DFT results

A 2D sheet of Zr3S5Te was studied in TASK, where its ionization energy equals 6.4 eV.
Within vdW-DF2, a Ca-for-Sb substitution (CaSb) (3-fold site) in Sb2AsS2 (C2/m, monoclinic) (1-in-12 replacement) is found to have a calculated widest gap near the Fermi level of 0.341 eV and a calculated gap between filled and empty levels of 0.000 eV.